Simulation summary

HSE06 (partly with r2SCAN force constants) + T-matrix and Boltzmann transport predicts that substitutional vanadium on the Zn site in wurtzite ZnO [P6₃mc] (1 × 10^20 defects per cm^3, each with charge +1 and 2 unpaired electrons, no scattering by free carriers, mean over crystal directions) (remark: the same calculation in r2SCAN missed its lab check on dopants that give free carriers; the defect's scattering is probably a little low; leaves out scattering by the defect's spin or reorientation) has a lattice thermal conductivity at 300 K (with only the defect's force-constant change) of 50.0 W/(m K). PBEsol (partly with r2SCAN force constants) + T-matrix and Boltzmann transport gives Pᵢ in 3C-SiC [F4̄3m] (defects of charge +1, ignoring scattering from mobile carriers) (remark: the same calculation in r2SCAN missed its lab check on dopants that give free carriers; the defect's scattering is probably a little low; may not be converged in the phonon mesh; rough, as it's largely extrapolated to long waves; from a small supercell, whose images affect the defect strongly) a lattice thermal conductivity at 300 K (1e21 defects/cm³) of 65.2 W/(m K). PBEsol (partly with r2SCAN force constants) + T-matrix and Boltzmann transport gives interstitial C in β-Ga2O3 [C2/m] (charge +4, no free-carrier scattering, 1e20 defects/cm³, axes b < c < a) (remark: the same calculation in r2SCAN missed its lab check on dopants that give free carriers; the defect's scattering is probably a little low; rough, as a distortion around the defect is nearly unstable) a lattice thermal conductivity at 300 K (along a) of 7.02 W/(m K), a lattice thermal conductivity at 300 K (along b) of 10.2 W/(m K) and a lattice thermal conductivity at 300 K (perpendicular to a and b) of 9.04 W/(m K). PBEsol (partly with r2SCAN force constants) + T-matrix and Boltzmann transport gives B_N in wurtzite GaN [P6₃mc] (charge state -1, 1 unpaired electron, free-carrier scattering neglected, defect concentration 1 × 10²⁰ cm⁻³) (remark: the same calculation in r2SCAN missed its lab check on dopants that give free carriers; the defect's scattering is probably a little low; leaves out scattering by the defect's spin or reorientation; the change in the bonds probably reaches beyond the atoms calculated; from a small supercell, whose images affect the defect strongly) a lattice thermal conductivity at 300 K (perpendicular to c) of 96.9 W/(m K) and a lattice thermal conductivity at 300 K (along c) of 98.5 W/(m K). PBEsol (partly with r2SCAN force constants) + T-matrix and Boltzmann transport predicts that Na on Al's site in AlSb [F-43m] (charge -2, no free-carrier scattering) (remark: the same calculation in r2SCAN missed its lab check on dopants that give free carriers; the defect's scattering is probably a little low; rough, as an atom is too loosely held to be harmonic) has a lattice thermal conductivity at 300 K (1e17 defects/cm³) of 40.2 W/(m K), a lattice thermal conductivity at 300 K (1e18 defects/cm³) of 37.2 W/(m K), a lattice thermal conductivity at 300 K (1e19 defects/cm³) of 27.9 W/(m K), a lattice thermal conductivity at 300 K (1e20 defects/cm³) of 12.3 W/(m K) and a lattice thermal conductivity at 300 K (1e21 defects/cm³) of 3.85 W/(m K). PBEsol (partly with r2SCAN force constants) + T-matrix and Boltzmann transport predicts that Ni_C in C [Fd3̄m] (1×10²⁰ cm⁻³ of defects in the +2 charge state, neglecting phonon-carrier scattering) (remark: the same calculation in r2SCAN missed its lab check on dopants that give free carriers; from a small supercell, whose images affect the defect strongly) has a lattice thermal conductivity at 300 K (with only the defect's mass change) of 667 W/(m K) and a lattice thermal conductivity at 300 K (with only the defect's force-constant change) of 838 W/(m K). r2SCAN + T-matrix and Boltzmann transport gives Si_Te in zinc-blende ZnTe (1×10²⁰ cm⁻³ of defects in the -2 charge state, neglecting phonon-carrier scattering) (remark: this method missed its lab check on dopants that give free carriers; the defect's scattering is probably a little low; the change in the bonds probably reaches beyond the atoms calculated) a lattice thermal conductivity at 300 K (with only the defect's force-constant change) of 15.2 W/(m K). PBEsol (partly with r2SCAN force constants) + T-matrix and Boltzmann transport predicts that Co_Ge in zinc-blende Ge₀.₅Si₀.₅ [F4̄3m] (ordered cell, neutral defect with 1 unpaired spin) (remark: the same calculation in r2SCAN missed its lab check; leaves out scattering by the defect's spin or reorientation; rough, as its electronic state depends on the k-points; the real, disordered material conducts heat much less well) has a lattice thermal conductivity at 300 K (1e17 defects/cm³) of 107 W/(m K), a lattice thermal conductivity at 300 K (1e18 defects/cm³) of 96.0 W/(m K), a lattice thermal conductivity at 300 K (1e19 defects/cm³) of 68.3 W/(m K), a lattice thermal conductivity at 300 K (1e20 defects/cm³) of 31.5 W/(m K) and a lattice thermal conductivity at 300 K (1e21 defects/cm³) of 10.6 W/(m K). HSE06 (partly with r2SCAN force constants) + T-matrix and Boltzmann transport gives Coᵢ in cubic BAs (defect charge +1, spin moment 2 μB, phonon-electron scattering not included) (remark: the same calculation in r2SCAN missed its lab check on dopants that give free carriers; leaves out scattering by the defect's spin or reorientation; from a small supercell, whose images affect the defect strongly) a lattice thermal conductivity at 300 K (1e17 defects/cm³) of 1580 W/(m K), a lattice thermal conductivity at 300 K (1e18 defects/cm³) of 1260 W/(m K), a lattice thermal conductivity at 300 K (1e19 defects/cm³) of 523 W/(m K), a lattice thermal conductivity at 300 K (1e20 defects/cm³) of 158 W/(m K) and a lattice thermal conductivity at 300 K (1e21 defects/cm³) of 63.8 W/(m K). r2SCAN + T-matrix and Boltzmann transport predicts that Hᵢ in zinc-blende GaSb [F4̄3m] (1×10²⁰ cm⁻³ of defects in the +1 charge state, neglecting phonon-carrier scattering) (remark: this method missed its lab check on dopants that give free carriers; the defect's scattering is probably a little low; rough, as an atom is too loosely held to be harmonic) has a lattice thermal conductivity at 300 K (with only the defect's force-constant change, as if it had no mass) of 26.0 W/(m K). PBEsol (partly with r2SCAN force constants) + T-matrix and Boltzmann transport predicts that P on Si's site in β-Si3N4 [P63/m] (charge -3, P relaxed off the site, like an interstitial beside a vacancy, no free-carrier scattering, 1e20 defects/cm³, averaged over directions) (remark: the same calculation in r2SCAN missed its lab check on dopants that give free carriers; may not be converged in the phonon mesh; this method makes the pure crystal's conductivity far too high) has a lattice thermal conductivity at 300 K (with only the defect's mass change) of 162 W/(m K). r2SCAN + T-matrix and Boltzmann transport gives Cᵢ in zinc-blende BP (charge-neutral) (remark: this method missed its lab check; rough, as it's largely extrapolated to long waves) a lattice thermal conductivity at 300 K (1e21 defects/cm³) of 42.8 W/(m K). PBEsol (partly with r2SCAN force constants) + T-matrix and Boltzmann transport gives interstitial Fe in alpha-Al2O3 [R-3c] (charge +3, 1 unpaired electron, no free-carrier scattering, 1e20 defects/cm³, averaged over directions) (remark: the same calculation in r2SCAN missed its lab check on dopants that give free carriers; the defect's scattering is probably a little low; leaves out scattering by the defect's spin or reorientation; sensitive to a small gap between the defect's levels) a lattice thermal conductivity at 300 K (free paths limited by boundaries to 20 nm) of 9.60 W/(m K), a lattice thermal conductivity at 300 K (free paths limited by boundaries to 100 nm) of 14.8 W/(m K) and a lattice thermal conductivity at 300 K (free paths limited by boundaries to 1000 nm) of 21.7 W/(m K). PBEsol (partly with r2SCAN force constants) + T-matrix and Boltzmann transport predicts that F_Se in sphalerite ZnSe (off-centre F configuration, q = +1, n_def = 1 × 10^20 cm^-3, phonon–electron scattering omitted) (remark: the same calculation in r2SCAN missed its lab check on dopants that give free carriers; rough, as a distortion around the defect is nearly unstable) has a lattice thermal conductivity at 300 K (with only the defect's mass change) of 16.9 W/(m K). r2SCAN + T-matrix and Boltzmann transport predicts that Ba on In's site in zinc-blende InP [F-43m] (charge -1, no free-carrier scattering, 1e20 defects/cm³) (remark: this method missed its lab check on dopants that give free carriers; the defect's scattering is probably a little low; rough, as an atom is too loosely held to be harmonic; its structure depends on the supercell's size) has a lattice thermal conductivity at 300 K (free paths limited by boundaries to 20 nm) of 3.58 W/(m K), a lattice thermal conductivity at 300 K (free paths limited by boundaries to 100 nm) of 7.41 W/(m K) and a lattice thermal conductivity at 300 K (free paths limited by boundaries to 1000 nm) of 12.3 W/(m K). r2SCAN + T-matrix and Boltzmann transport predicts that Si_In in hexagonal InN (q = +1, defect density 1×10²⁰ cm⁻³, without phonon-carrier scattering, orientational average) (remark: this method missed its lab check on dopants that give free carriers; the defect's scattering is probably a little low) has a lattice thermal conductivity at 300 K (with only the defect's force-constant change) of 70.7 W/(m K).